Computed values

compound & symmetry & case & functional & remark & result \\
\hline
zinc-blende GaAs & F-43m & vacancy of As next to interstitial H, charge 0 & r²SCAN & such values missed their lab check, which had only other elements; one k-point can split like atoms by about 0.3 eV & initial-state Ga 2p binding-energy shift from the perfect crystal (one atom 2.0 Å from the defect's centre) -0.66 eV; initial-state Ga 2p binding-energy shift from the perfect crystal (one atom 2.3 Å from the defect's centre) 0.33 eV; initial-state Ga 2p binding-energy shift from the perfect crystal (one atom 2.4 Å from the defect's centre) 0.32 eV; initial-state Ga 2p binding-energy shift from the perfect crystal (one atom 2.9 Å from the defect's centre) 0.71 eV; initial-state Ga 2p binding-energy shift from the perfect crystal (one atom 5.0 Å from the defect's centre) -0.20 eV \\
monoclinic Ga2O3 & - & Au_Ga, 0 charge state, on the gallium site with 6 oxygen neighbors between 1.94 and 2.07 Å & r²SCAN & such values missed their lab check, which had only other elements & initial-state Ga 2p binding-energy shift from the perfect crystal (one atom 3.1 Å from the defect's centre, the 3rd highest in value of 3 sorts there) -0.17 eV; initial-state Ga 2p binding-energy shift from the perfect crystal (one atom 3.1 Å from the defect's centre, the 2nd highest in value of 3 sorts there) -0.10 eV; initial-state Ga 2p binding-energy shift from the perfect crystal (one atom 3.1 Å from the defect's centre, the highest in value of 3 sorts there) 0.23 eV; initial-state Ga 2p binding-energy shift from the perfect crystal (one atom 3.2 Å from the defect's centre) -0.01 eV; initial-state Ga 2p binding-energy shift from the perfect crystal (one atom 3.3 Å from the defect's centre, the lower in value of 2 sorts there) 0.14 eV; initial-state Ga 2p binding-energy shift from the perfect crystal (one atom 3.3 Å from the defect's centre, the higher in value of 2 sorts there) 0.20 eV \\
GaN & - & Al_Ga-H_i associate, charge state -1 & r²SCAN & such values missed their lab check, which had only other elements & initial-state Ga 2p binding-energy shift from the perfect crystal (mean over 2 atoms 2.3 Å from the defect's centre) -0.67 eV; initial-state Ga 2p binding-energy shift from the perfect crystal (mean over 2 atoms 2.7 Å from the defect's centre) -0.33 eV; initial-state Ga 2p binding-energy shift from the perfect crystal (mean over 2 atoms 3.4 Å from the defect's centre) -0.43 eV; initial-state Ga 2p binding-energy shift from the perfect crystal (one atom 3.5 Å from the defect's centre) -0.33 eV \\
InGaZnO4 & P2/m & Al on Ga's site next to a vacancy of O, Ga and Zn ordered in rows, charge 0, on the O site with 2 Ga at 1.88 to 2.15 Å and 2 Zn at 1.97 Å & r²SCAN & such values missed their lab check, which had only other elements & initial-state Ga 2p binding-energy shift from the perfect crystal (one atom 2.2 Å from the defect's centre) 0.18 eV; initial-state Zn 2p binding-energy shift from the perfect crystal (mean over 2 atoms 2.3 Å from the defect's centre) 0.84 eV; initial-state Ga 2p binding-energy shift from the perfect crystal (mean over 2 atoms 3.4 Å from the defect's centre) 0.11 eV \\